Simulation summary

crystal, space group, system, theory, remark, calculated energy band gap [eV], experiment
Nb₃Mo₃Al₂, "R32, no. 155", constrained to the W₃Mo₃Al₂ lattice, PBEsol+DMFT, -, 0.0, -
CaGa₂S₄, "Cccm, no. 66", -, HSE06, -, 3.8, "CaGa2S4 (orthorhombic, Fddd): band gap = 4.2 eV"
Fr₂NbSeCl₅, "I4mm, no. 107", -1.5% [001] uniaxial strain, r²SCANh, -, 2.6, -
AuSnSb₂, "Cmmm, no. 65", -, rev-vdW-DF2, -, 0.0, -
MgPbS₂, "P6₃mc, no. 186", -, r²SCAN+rVV10+SOC, -, 1.7, -
LiPt₂Au₉, "P3̄m1, no. 164", -, HISS, -, 0.0, -
NiSc₂S₄, "C2/m, no. 12", -, optB86b-vdW, not the ground state, 0.5, -
CoNiGe₂Si₂, "R3̄m, no. 166", -, HISS, -, 0.0, -